## polar orthorhombic zirconia, -1% biaxial strain in the (100) plane
PET-OMat-S (machine-learned potential) results
energy relative to the unstrained cell: 2.946 meV/atom
mean in-plane stress, positive in tension: -4.046 GPa

## ordered Sn$_{0.25}$Si$_{0.75}$ (space group P3m1), +0.8% biaxial strain in the (0001) plane
GFN1-xTB (tight binding) results
energy relative to the unstrained cell: 1.146 meV/atom
mean in-plane stress, positive in tension: 1.026 GPa

## C (space group Fd-3m), +2.4% biaxial strain in the (001) plane
PBEsol results
remark: doubtful
energy relative to the unstrained cell: 19.67 meV/atom

## cuprite (cuprous oxide), +3% uniaxial strain along [111]
rigid-ion Morse (force field) results
energy relative to the unstrained cell: 1.884 meV/atom
uniaxial stress, positive in tension: 1.534 GPa

## GeSc$_{2}$S$_{2}$Te$_{2}$, 2D form, +1% biaxial strain in its plane
PBEsol results
energy relative to the unstrained cell: 1.545 meV/atom
mean in-plane stress, positive in tension: 1.559 N/m

## tin disulfide (SnS$_{2}$) (space group I$\bar{4}$2d), -1.2% biaxial strain in the (001) plane
PBE results
energy relative to the unstrained cell: 0.228 meV/atom
mean in-plane stress, positive in tension: -0.098 GPa

## ordered Sn$_{0.2}$Si$_{0.8}$ (space group R3m), +2.4% biaxial strain in the (0001) plane
GFN1-xTB (tight binding) results
energy relative to the unstrained cell: 11.72 meV/atom
mean in-plane stress, positive in tension: 3.158 GPa

## Zn4GeSiO8 (space group I-4), +1.5% uniaxial strain along [100]
PBEsol results
energy relative to the unstrained cell: 0.510 meV/atom
uniaxial stress, positive in tension: 1.015 GPa

## Al2B3N5 (space group C2), -3% biaxial strain in the (001) plane
PET-OMAD-S (machine-learned potential) results
energy relative to the unstrained cell: 25.45 meV/atom
mean in-plane stress, positive in tension: -18.48 GPa

## luberoite (Pt$_{5}$Se$_{4}$), -3% biaxial strain in the (001) plane
PET-OMat-S (machine-learned potential) results
energy relative to the unstrained cell: 23.86 meV/atom
mean in-plane stress, positive in tension: -6.792 GPa

## ilmenite-type MnGeO3 (space group R-3), -2% uniaxial strain along [0001]
PET-OMat-S (machine-learned potential) results
energy relative to the unstrained cell: 2.685 meV/atom
uniaxial stress, positive in tension: -3.878 GPa

## SiO2 (space group P6222), +1.5% uniaxial strain along [1-100]
BKS (force field) results
energy relative to the unstrained cell: 1.311 meV/atom
uniaxial stress, positive in tension: 2.052 GPa

## ordered Si$_{0.5}$Ge$_{0.3}$Sn$_{0.2}$ (space group R3m), -0.75% biaxial strain in the (0001) plane
MACE-MPA-0 (machine-learned potential) results
energy relative to the unstrained cell: 1.134 meV/atom
mean in-plane stress, positive in tension: -1.021 GPa

## Nb$_{2}$Ti$_{2}$CN$_{3}$ (space group Cmmm), -0.75% uniaxial strain along [001]
PET-OMat-S (machine-learned potential) results
energy relative to the unstrained cell: 0.649 meV/atom
uniaxial stress, positive in tension: -2.734 GPa

## WMoS3Se (space group P3m1), -4.5% biaxial strain in the (0001) plane, other dimensions held
SevenNet-l3i5+D3(BJ) (machine-learned potential) results
energy relative to the unstrained cell: 65.93 meV/atom
mean in-plane stress, positive in tension: -14.52 GPa

## Ti$_{2}$Nb$_{2}$VN$_{5}$ (space group I4mm), +1% biaxial strain in the (100) plane
PET-OMat-S (machine-learned potential) results
energy relative to the unstrained cell: 2.908 meV/atom
mean in-plane stress, positive in tension: 4.512 GPa